Task: estimate the r²SCAN result for Sr₄ZrPb₃O₁₂ (space group P-1) (-0.8% biaxial strain in the (010) plane).
Answer: strain energy per atom 1.351 meV atom⁻¹ and mean in-plane stress σ_∥ (positive = tensile) -1.889 GPa

Task: estimate the GGA-PBEsol result for corundum-type In₂S₃ (+3% shear strain between [0001] and [1-100]).
Answer: strain energy per atom 1.240 meV atom⁻¹ and shear stress σ_s 0.602 GPa

Q: What does GGA-PBEsol give for beta-HfMo₂O₈ (space group C2/c) (+1% biaxial strain in the (001) plane)?
A: The strain energy per atom is 1.538 meV atom⁻¹ and the mean in-plane stress σ_∥ (positive = tensile) is 1.889 GPa.

Task: estimate the MACE-MPA-0 (machine-learned potential) result for La₆MnZnN₂ (space group I4/mmm) (-2.4% biaxial strain in the (110) plane).
Answer: strain energy per atom 7.443 meV atom⁻¹ and mean in-plane stress σ_∥ (positive = tensile) -1.975 GPa

Q: What does r²SCAN give for CsRb₅Au₂Br₄ (space group C2/m) (-1% biaxial strain in the (001) plane)?
A: The strain energy per atom is 0.407 meV atom⁻¹ and the mean in-plane stress σ_∥ (positive = tensile) is -0.153 GPa.

Task: estimate the vdW-DF result for wurtzite CdO (space group P63mc) (+2% uniaxial strain along [1-100], other dimensions held).
Answer: strain energy per atom 2.523 meV atom⁻¹ and uniaxial tensile stress (negative in compression) 2.323 GPa

Q: What does GGA-PBEsol give for ScGaAlN₃ (space group I4mm) (+3% biaxial strain in the (110) plane)?
A: The strain energy per atom is 19.76 meV atom⁻¹ and the mean in-plane stress σ_∥ (positive = tensile) is 10.12 GPa.

Task: estimate the r²SCAN result for KTlI₂ (space group R3m) (+1.5% uniaxial strain along [11-20]).
Answer: strain energy per atom 0.309 meV atom⁻¹ and uniaxial tensile stress (negative in compression) 0.148 GPa